formula	symmetry	method	result
Os3Sc14Te8	P4/mnc	r2SCAN+rVV10	maximum atomic magnetic moment μ_max 0.35 μ_B; net magnetization 0.00 T; spin polarization ratio at the Fermi energy (absolute value) 0.00 %; energy gain of the FM state over the most stable alternative spin configuration -5 meV per magnetic atom
NiYC2	Amm2	DFT (r2SCAN)	phonon-limited resistivity at room temperature along the most conductive direction (r2SCAN, with any spin-orbit correction) 34.49 μΩ cm